compound	symmetry	system	method	mean atomic volume [Å^3/atom]
GeSi7	R-3m, #166	ε_biax = +2.4% in the (0001) plane	SevenNet-l3i5 (machine-learned potential)	24
Ba2GdSbO6	Fm-3m	-	DFT (r2SCAN)	15
Ga2TeSe	P-6m2, #187	P-6m2 ordering, 0% unlike pairs	MACE-MPA-0+D3(BJ) (machine-learned potential)	27
Pt7Ni2	P-31m, #162	AFM, alternating (0001) planes	DFT (PBEsol)	14